Simulation summary

Ni2HfGe (Cmcm) / r2SCAN / E_form: -0.58 eV per atom
Cs3HgCd2F9 (P-3m1) / r2SCAN / E_form: -2.55 eV per atom
YMg2Pt (Cmcm) / r2SCAN / E_form: -0.76 eV per atom
Mg2Ir (I4/mcm) / r2SCAN / E_form: -0.34 eV per atom